melt-quenched amorphous InGaZnO4 (quench rate 3 K/ps), O atom (neighbours Zn at 1.89 Å (which has 5 O), Zn at 1.94 Å (4 O), Zn at 1.99 Å (5 O), Zn at 2.10 Å (5 O)), undefected host, quenched structure no. 5, broadening width 1 eV, energies corrected to reproduce the experimental peak in ZnO by r²SCAN with half a core hole (remark: not checked against measurements; a learned potential made the glass) → cross section at the 1st of 2 maxima in the O K-edge NEXAFS spectrum 1.41 Mb, maximum cross-section σ_max of O K-edge absorption peak 2 of 2 0.81 Mb